Within transition-state theory on r2SCAN+rVV10, the reaction MoOCl4 → MoOCl3* + Cl* at a full inhibitor layer of acetic acid (bound by AcOH → C2H3O2* + ½ H2; 7.4 per nm²), less one molecule per cell, on bare W(110) (1.48 nm² cell, gas at 10 Pa) (remark: not checked against measurements; a product has no bond to the surface, and might desorb; each molecule is taken to wait as the bound ion; the inhibitors move aside, over an unknown barrier; the top may be a constrained point on the way into the layer; with estimated vibrations) is found to have a log10 of the reverse rate constant in s⁻¹ at 400 °C of 6.4. The etch step (*C)3SiH + H(g) → (*C)2SiH2 + *C• (H• breaking the Si-C back bond, from the Si side) on 4H-SiC(0001) with a monolayer of H (one on each outermost Si atom) (cell area 0.98 nm²) was studied in HSE06-D3(BJ)//r2SCAN+rVV10 (remark: this method missed its lab check on barriers; a lower path may exist; on the hexagonally stacked one of this polytype's two terraces; semilocal DFT tends to lower or remove radicals' barriers), where its ΔE‡ relative to the adsorbed reactants equals 0.64 eV, its E<sub>TS</sub> (relative to separated reactants) equals 0.63 eV, its reverse activation energy equals 0.10 eV and its overall energy barrier (largest rise from any state to a later one) equals 0.64 eV.